With optB88-vdW on rev-vdW-DF2 geometries, we obtain for an ordered monolayer of the amine C18H39N (R-NH2 → RNH2*, R = octadecyl) on bare Au(111) surface (2-molecule cell, 5.49 molecules/nm²) (remark: this kind of calculation missed its lab check; such changes were mostly too negative; noisy by about 0.05 eV; without the herringbone reconstruction; not every molecule is bonded to the surface) a work function shift ΔΦ on coating of -2.17 eV. With r²SCAN, we obtain for C on O's site in HfZrO4 (Pc) (on the O site with 2 Hf + 2 Zr neighbours at a mean 2.19 Å, net spin 0 μB at charge +2 and 1 μB at charge +1, in a metastable form at charge +2) (remark: one charge is never the lowest (negative U); such barriers missed their lab check, and real ones can be far lower) a Marcus-theory energy barrier to electron capture, initial charge +2 of 0.32 eV. Calculations on a Zn atom (in C2H5Zn; bonded to C, and to 3 O of the surface) of the adsorbed product of the step O-H* + ZnEt2 → O-ZnEt* + C2H6 on hydroxylated hexagonal La$_{2}$O$_{3}$(0001) (10.0 OH/nm²) (adsorbed at a surface density of 0.83 × 10¹⁴ per cm²) with PBEsol ΔSCF on r2SCAN+rVV10 geometries (remark: its lab check passed, but had no case like this; one of several forms of this termination; the surface is metastable, as it has a lower form; its calibration, in a metal, may not carry over; the product may have lower forms; a little less sure, as it converged slowly) yield an E$_{B}$(Zn 2p3/2) (adsorbate-free surface E$_{vac}$ = 0, calibrated to one experimental line) of 1024.83 eV. Calculations on the aqueous cleavage of the Si-O bond of Si(OH)3-OAs(OH)2 (a cluster model of arsenic-doped oxide) by HF with HCl (with 3 extra water molecules treated explicitly, 1 mol L⁻¹ preassembled etchant, via an associative pathway) with ωB97M-V/SMD//B3LYP-D4 (remark: this method missed its lab check) yield an electronic energy change from the isolated reactants to intermediate 3 (adduct) of -65.6 kJ/mol, a TS4 electronic energy relative to infinitely separated reactants (Si-O bond scission) of -51.9 kJ/mol and an electronic energy of the product complex relative to the isolated reactants of -86.4 kJ/mol.